Sr2Pd4CuSb3 in P-4m2 by r2SCAN => mean atoms-in-molecules (AIM) charge on Sr 1.43 e, mean atoms-in-molecules (AIM) charge on Pd -0.66 e, mean atoms-in-molecules (AIM) charge on Cu 0.03 e, mean atoms-in-molecules (AIM) charge on Sb -0.08 e